First-principles data

Task: estimate the PBE0 result for Ga on Al's site next to Zn on Al's site in α-Al2O3 (R-3c).
Answer: charge-state transition level (0/1+) referenced to the VBM 0.95 eV and charge-state transition level (1-/0) referenced to the VBM 1.39 eV

Task: estimate the r2SCAN+rVV10 with HSE06 band edges result for interstitial Mg in MgTe (F-43m) (remark: further charges may be stable).
Answer: charge-state transition level (1+/2+) referenced to the VBM 2.47 eV, charge-state transition level (1+/2+) under the CBM 0.86 eV, charge-state transition level (0/1+) referenced to the VBM 2.77 eV and charge-state transition level (0/1+) under the CBM 0.56 eV

Task: estimate the r2SCAN+rVV10 with HSE06 band edges result for N incorporated on the Te sublattice in ordered CdTe0.875Se0.125 (F-43m, No. 216) (Wyckoff position 4a (0, 0, 0)).
Answer: charge-state transition level (1-/0) referenced to the VBM 0.08 eV and charge-state transition level (1-/0) under the CBM 1.32 eV

Q: What does HSE give for In incorporated on the Sn sublattice in Sn2BaO3 (C2/c, No. 15) (remark: further charges may be stable)?
A: The charge-state transition level (1-/0) referenced to the VBM is 0.65 eV and the charge-state transition level (1-/0) under the CBM is 1.08 eV.

Task: estimate the r2SCAN with HSE06 band edges result for S on O's site in coesite (SiO2) (C2/c) (site 8f at 0.21 0.46 0.98).
Answer: charge-state transition level (1+/2+) referenced to the VBM 0.48 eV, charge-state transition level (1+/2+) under the CBM 7.23 eV, charge-state transition level (0/1+) referenced to the VBM 1.71 eV and charge-state transition level (0/1+) under the CBM 5.99 eV

Q: What does r2SCAN+rVV10 with HSE06 band edges give for a N vacancy defect in h-BN (remark: The perfect crystal gains by a distortion that a defect or a carrier set off in another calculation, so it is probably unstable at 0 K, and these numbers are for the undistorted form)?
A: The charge-state transition level (0/1+) referenced to the VBM is 3.17 eV, the charge-state transition level (0/1+) under the CBM is 1.70 eV, the charge-state transition level (1-/0) referenced to the VBM is 4.28 eV and the charge-state transition level (1-/0) under the CBM is 0.60 eV.

Q: What does r2SCAN with HSE06 band edges give for interstitial H in LiCl·H2O (Cmcm, No. 63)?
A: The charge-state transition level (1-/1+) referenced to the VBM is 3.71 eV and the charge-state transition level (1-/1+) under the CBM is 3.23 eV.

Task: estimate the DD-RSH-CAM result for Al on Zn's site in BaZn3Sn4O12 (Im-3).
Answer: charge-state transition level (0/1+) referenced to the VBM 4.11 eV and charge-state transition level (0/1+) under the CBM 0.00 eV